Computed values

Calculations on BiBaAtO<sub>6</sub> (P312) with r2SCAN yield a r2SCAN gap without the coupling of 2.16 eV.

With r2SCAN, we obtain for TiMgAg<sub>2</sub>S<sub>4</sub> (I-4) a r2SCAN gap without the coupling of 1.59 eV.

Calculations on Ta<sub>2</sub>Ba<sub>4</sub>O<sub>9</sub> (C2/c) with r2SCAN yield a r2SCAN gap without the coupling of 3.98 eV.

With r2SCAN, we obtain for CrZn<sub>2</sub>MgN<sub>4</sub> (Pmn2<sub>1</sub>) a r2SCAN gap without the coupling of 1.40 eV.

When Al2Sr2SiO7 (tetragonal, P-421m) is measured, the optical gap is 5.72 eV (powder, host absorption edge, undoped, diffuse reflectance). With r2SCAN, we obtain for Al<sub>2</sub>Sr<sub>2</sub>SiO<sub>7</sub> (P2<sub>1</sub>) a r2SCAN gap without the coupling of 4.96 eV.

With r2SCAN, we obtain for PdCaP<sub>2</sub>O<sub>7</sub> (Imma) a r2SCAN gap without the coupling of 0.76 eV.

With r2SCAN, we obtain for SnMgLi<sub>2</sub>Br<sub>6</sub> (R3) a r2SCAN gap without the coupling of 3.50 eV.

Calculations on BaBe2Cl6 (C2/c) with r2SCAN yield a r2SCAN gap without the coupling of 5.39 eV.